We ran r2SCAN on the (110) surface of ZrSe in I41md and found that its surface energy is 1.41 J/m^2. We ran r2SCAN+rVV10 on Sr3Cr2Ge3O12 garnet and found that its largest local moment is 2.44 μ_B, its saturation magnetic polarisation Js is 0.00 T and its energy change from FM to the most stable non-FM ordering is -3 meV per magnetic atom.